First-principles data

crystal	symmetry	case	method	remark	result
Ni7Si8	P2/m, #10	(1 0 0) face, Ni-terminated, with Ni and Si beneath	r²SCAN	-	work function 4.6 eV
Cu2MgSiTe4	I-42m	Te vacancy	r2SCAN+rVV10 with HSE06 band edges	further charges may be stable	unpaired electrons (charge +1) 1; unpaired electrons (charge 0) 0.00
scheelite-type BaMoO4	I4_1/a, #88	carbon dopant on an oxygen site	DD-RSH-CAM	further charges may be stable	transition level above valence band (+4/+2) 4.02 eV; transition level below conduction band (+4/+2) 3.43 eV; transition level above valence band (+2/+1) 4.36 eV; transition level below conduction band (+2/+1) 3.08 eV; transition level above valence band (+1/0) 5.07 eV; transition level below conduction band (+1/0) 2.38 eV
LaBi3Te6	P21/m	interstitial Te, in the growth that favours it most	r2SCAN+rVV10 with HSE06 band edges	-	formation energy with Fermi level in mid gap 1.48 eV
beta-Sn2P2O7	-	(0 0 1) face, Sn-terminated, with O beneath, from the bulk band edges	HSE06	-	ionization potential 6.8 eV
h-BN	-	beryllium dopant on a boron site neighboring a magnesium dopant on a boron site	HSE06	Be_B–Mg_B(-2) has rearranged away from the named sites	net spin moment (charge -2) 0 μB
Ca4As2S	I-42d, #122	(1 0 0) face, terminated by half a plane of S, with 2 Ca beneath	r²SCAN	-	empty surface states below conduction bottom 0.20 eV; tensile surface stress averaged over directions 0.4 N/m
SrSc2F8	C2/m, #12	hydrogen at an interstitial site, in the growth limit that most favours this defect	r2SCAN with HSE06 band edges	further charges may be stable	formation energy with Fermi level in mid gap 0.37 eV
BiCoSe	P213	As on Se's site	r2SCAN with HSE06 band edges	-	transition level above valence band (0/-1) 0.01 eV; transition level below conduction band (0/-1) 0.82 eV
Al3O3N	R-3m, #166	hole trapped by its own lattice distortion	r²SCAN	-	trapping energy 0.80 eV; level above valence band 2.11 eV; distortion energy 1.31 eV; hopping barrier 0.48 eV
Nb1.75Ta0.25O5	C2/c, #15	disordered solid solution	HSE06	-	calculated band gap 4.1 eV
SmCuP2	I4/mmm, #139	(1 0 1) face, terminated by half a plane of P, with P and Cu beneath	r²SCAN	-	work function 4.6 eV
Ca2IrO4	Cmmm, #65	(1 1 0) face, terminated by half a plane of Ca, with O beneath	r²SCAN	-	work function 1.1 eV
sellaite (MgF2)	-	(1 0 1) face, F-terminated, with Mg beneath	r²SCAN	-	outer atoms move out from slab middle (F) -0.05 Å
La3ZnGaSe7	P6_3, #173	gallium on the zinc site, in the growth limit that most favours this defect	r2SCAN+rVV10 with HSE06 band edges	-	formation energy with Fermi level at valence band top (charge +1) -0.63 eV; formation energy with Fermi level at valence band top (charge 0) 0.42 eV; formation energy with Fermi level at valence band top (charge -1) 1.73 eV
CuInGa4Se8	P-42m, #111	(1 0 1) face, Se-terminated, with Se and Ga beneath	r2SCAN+rVV10	-	surface energy 0.6 J/m²
α-quartz SiO2	P3221	S on O's site next to Sn on Si's site	HSE06	-	binding energy (positive if they attract) (Fermi level at mid-gap) 0.86 eV; binding energy (positive if they attract) (between neutral defects) 0.86 eV
TeSeO4	Cc, #9	oxygen vacancy, 4a site at (0.5, 0.25, 0.82)	r2SCAN with HSE06 band edges	-	zero phonon line (electron capture at charge +1) 2.47 eV; relaxation energy (electron capture at charge +1) 1.11 eV; mean phonon energy (electron capture at charge +1) 62 meV; classical barrier to nonradiative capture (electron capture at charge +1) 0.42 eV; emission peak if radiative (electron capture at charge +1) 1.36 eV; emission width at 300 K (electron capture at charge +1) 0.68 eV
α-B	R-3m, #166	single vacancy, Wyck. 18h, x/a = 0.14, y/b = 0.86, z/c = 0.14, allowed chemical potentials that minimize the defect's E_f	r2SCAN with HSE06 band edges	-	formation energy with Fermi level at valence band top (charge +1) 3.25 eV; formation energy with Fermi level at valence band top (charge 0) 3.25 eV; formation energy with Fermi level at valence band top (charge -1) 3.87 eV; formation energy with Fermi level at valence band top (charge -2) 5.47 eV; formation energy with Fermi level at valence band top (charge -3) 7.67 eV
ZrF4	P21/c	O on F's site, site 4e at 0.01 0.04 0.71	HSE06	-	transition level above valence band (+2/+1) 0.91 eV; transition level below conduction band (+2/+1) 6.93 eV; transition level above valence band (+1/0) 2.04 eV; transition level below conduction band (+1/0) 5.80 eV; transition level above valence band (0/-1) 3.57 eV; transition level below conduction band (0/-1) 4.27 eV
Sr3Ga3SbSi2O14	P321, #150	-	r²SCAN	-	energy above hull 0.0 meV/atom; cohesive energy 5.56 eV/atom; density 4.79 g/cm³; formation energy with spin-orbit coupling -2.706 eV/atom
CsTaB2O6	Pmn2_1, #31	titanium dopant on a tantalum site	HSE06	further charges may be stable	transition level above valence band (+1/0) 1.30 eV; transition level below conduction band (+1/0) 3.63 eV; transition level above valence band (0/-1) 1.36 eV; transition level below conduction band (0/-1) 3.57 eV; transition level above valence band (-1/-2) 4.88 eV; transition level below conduction band (-1/-2) 0.05 eV
Nb4CuSi	P4/mcc, #124	As in dilute solid solution	r²SCAN	it replaces Cu; with a chemical potential of -0.03 eV for the replaced atom	heat of solution from its element -2.69 eV
BaPt5	P6/mmm, #191	(10-11) face, terminated by half a plane of Pt, with BaPt2 beneath	r²SCAN	-	work function 3.7 eV